compound	space group	system	method	remark	result
Ti₂NiAs	P2₁/m	-	MACE-MPA-0 (machine-learned potential)	-	shear modulus (Hill average) 52.90 GPa; Young's modulus (Hill average) 140.5 GPa; Poisson's ratio (Hill average) 0.328; longitudinal speed of sound in a polycrystal 5.666 km/s; transverse speed of sound in a polycrystal 2.866 km/s; elastic Debye temperature 389.7 K
Co₃PtNi₃ (0001)	P6₃/m	6.1 Å film	EAM (force field)	-	surface energy 2.11 J/m2
CoPt₂Ni₃ (101̄0)	P3̄m1	4.6 Å film	r2SCAN meta-GGA	-	mean distance to the nearest neighbour 2.440 Å; distance between the film's outermost nuclei 3.595 Å; shortest distance between two atoms 2.358 Å
LaRhPdSbAs (100)	P4/nmm	17.9 Å film	r2SCAN meta-GGA	-	surface energy 1.08 J/m2
MgNbZn₂	P4/mmm	-	DFT (PBEsol)	without LO-TO splitting	highest zone-center phonon frequency 248 cm-1
RbNaMg2P2	P4mm	neutral Na vacancy, 24-atom cell, from the pure elements	HSE06 hybrid DFT	doubtful: it includes the strain energy of another functional's geometry	formation energy 1.87 eV
Co₂ZrSi₂	I4/mmm	sodium at the zirconium position, 1 in 5	r2SCAN meta-GGA	-	lattice constant a 3.738 Å; lattice constant c 9.594 Å; mean distance from the doped site to its 16 nearest neighbours 2.975 Å; change in volume per atom 0.941 %
Ta₅Co (100)	C2/m	9.6 Å film	HSE06 hybrid DFT	doubtful: it includes the strain energy of another functional's geometry	surface energy 2.34 J/m2
CaNiAgGe	P4/nmm	-	r²SCAN+SOC	-	density of states within about 0.4 eV of the Fermi level 0.571 states/eV per atom
Ta₅W₂ (0001)	R3̄m	13.0 Å film	HISS	-	work function 3.73 eV
BeZnTe₂ (010)	Cm	6.2 Å film	HSE06 hybrid DFT	-	surface energy 0.35 J/m2
Pt4Cu	I4/m	(110) surface, 12.9 Å film	r2SCAN meta-GGA	-	work function 5.36 eV